compound & space group & case & functional & remark & result \\
\hline
LiCu2TaSeS3 & Ima2, #46 & - & AM05 & doubtful: it includes the strain energy of another functional's geometry & energy relative to the ordered Cm structure 1.665 meV per atom \\
Ru2RhNi2Ga5 & R-3m, #166 & - & DFT-LDA & - & D(E) averaged from about 0.2 eV below to about 0.2 eV above EF 0.408 states/eV per atom \\
YGaBr6 & Fm-3m, #225 & - & r²SCAN & - & calculated band gap 1.36 eV \\
AuCu3-type YSn3 & - & - & HSE & - & calculated band gap 0.00 eV \\
Co2Ir2NiAg & Amm2, #38 & - & SevenNet-0 (machine-learned potential) & - & volume 13.5 Å3/atom \\
MoCu3Te4 & P-43m & - & r²SCAN & - & theoretical density 6.465 g/cc; mean NN distance 2.582 Å; lattice parameter a 5.893 Å; mean bond length between the Te site and its 4 nearest neighbours 2.587 Å \\
SnSi3O8 & P2/m & - & GGA-PBEsol & - & volume 8.9 Å3/atom \\
InPbSb & P63mc & +3% biaxial strain in the (0001) plane & TM & - & total energy per atom referenced to zero strain 9.994 meV per atom; mean in-plane stress σ∥ (positive = tensile) 1.433 GPa \\
Y2CoPt & P4/mmm & on the lattice of Y2CoNi & v2-sregTM & - & magnetization M 0.19 μB per atom \\
PbGeBr4 & P2/m, #10 & - & r2SCAN+rVV10+SOC & - & CBM effective mass 0.41 m_e \\
RuAu7 & Fm-3m, #225 & - & r²SCAN & - & ΔEf 0.23 eV/atom \\
Cd2Al3GaTe8 & C2, #5 & - & GGA-PBEsol & - & volume 31.5 Å3/atom \\
Ru4CoPtAl6 & P4/mmm, #123 & (001) plane strained biaxially by +0.5% & GGA-PBEsol & - & volume 13.1 Å3/atom \\
ZrW2S8 & P-3m1, #164 & - & MS1 & doubtful: it includes the strain energy of another functional's geometry & ΔEf -0.43 eV/atom \\
C6H12N2O8 & P-1 & - & HSE06+D3 & - & calculated band gap 5.38 eV \\
C4H12Br6O4Ta2 & P-1 & at 0.5 GPa & r2SCAN+D3(BJ)-ATM+SOC & doubtful & hole effective mass (harmonic mean over directions) 5.286 m_e \\
Tl4C2SeS5 & C2, #5 & - & PET-MAD-S 1.6 (machine-learned potential) & - & ΔEf -0.16 eV/atom \\
TaCoNiAl5 & Pmm2, #25 & - & HSE & - & θD from elastic constants 477.6 K \\
SrTaBr7 & P21/m, #11 & - & DFT-LDA & doubtful: the cells may differ in a second way, such as a distortion that only some of them made, so their differences needn't come from the stated change & hole effective mass (harmonic mean over directions) 5.138 m_e \\
MnFe2Pt2Pd & P4/mmm, #123 & at the lattice parameters of MnFe2Pt2Ni & AM05 & - & magnetization M 1.70 μB per atom \\
YbCo2Ga2 & I4/mmm, #139 & (001) plane strained biaxially by -3% & r²SCAN & - & mean NN distance 2.461 Å; shortest Co nearest-neighbour distance 2.315 Å; largest Co–ligand distance in the first coordination shell 2.315 Å \\
Pb6S5Se & C2/m, #12 & uniaxial [100] strain of -0.8% & GGA-PBEsol & - & total energy per atom referenced to zero strain 0.337 meV per atom; applied uniaxial stress (σ > 0 for tension) -0.492 GPa \\
MgTe & F-43m & at 3 GPa & HSE & - & CBM effective mass 0.36 m_e \\
Zr2MnHg & P4/mmm & at 7.5 GPa & vdW-DF3-opt2 & - & volume 17.7 Å3/atom \\